Calculated properties

When CoFeCl4 (cobalt iron chloride) in P-42c, No. 112 is calculated with r2SCAN+U+rVV10, the Co 3d electron count per atom (filled states) is 7.2, the occupied Co 3d band center relative to the valence band maximum is -3.73 eV, the Fe 3d electron count per atom (filled states) is 6.2, the occupied Fe 3d band center relative to the valence band maximum is -3.71 eV, the Cl 3p electron count per atom (filled states) is 5.6 and the occupied Cl 3p band center relative to the valence band maximum is -2.89 eV.
When PbMgI4 in C2/m is calculated with r2SCAN+rVV10, the average Bader volume of Pb is 26.4 Å³, the average Bader volume of Mg is 6.8 Å³ and the average Bader volume of I is 49.4 Å³.